First-principles data

| compound | symmetry | case | method | remark | ¹⁷O HFC principal value Aii (lowest in magnitude) [MHz] | principal component of A(¹⁷O) with the second-largest magnitude [MHz] | ¹⁷O principal hyperfine coupling constant (largest in magnitude) [MHz] | core correction A1c to the ¹⁷O Fermi-contact hyperfine coupling [MHz] |
|---|---|---|---|---|---|---|---|---|
| α-quartz SiO₂ | P3₂21 | hafnium–vacancy defect pair (Hf_Si–V_O), charge +1, spin 1/2, about C1 symmetry, nucleus: O with 2 Si at 1.58 to 1.64 Å, 1.58 Å from the atom with the most spin | HSE06 hybrid DFT | this charge is never the stable one | -22.7 | -23.2 | -58.7 | 9.11 |